Computed values

CsLiSe [P4/nmm] / PET-OMAD-S+D3(BJ) (machine-learned potential) / average volume per atom 26 Å^3/atom
In2BBi3 [Cm] / HSE / average volume per atom 26 Å^3/atom
AlGaS₂F₂ [Pm] / PET-MAD-S 1.6+D3(BJ) (machine-learned potential) / average volume per atom 19 Å^3/atom
Pt₄AlGa₃Ge₄ [P4̄3m] / mBEEF / average volume per atom 17 Å^3/atom